Simulation summary

YSbO4 (P-1)
functional: hybrid DFT (HSE06)
calculated E_gap: 4.35 eV

barium tin sulfide BaSn3S4 (R3)
functional: r2SCAN+rVV10
calculated E_gap: 1.71 eV

magnesium cadmium arsenide Mg2CdAs2 (Ibca)
functional: DFT (r2SCAN)
calculated E_gap: 1.20 eV

NaMg5CdInO8 (P1)
functional: hybrid DFT (HSE06)
calculated E_gap: 4.05 eV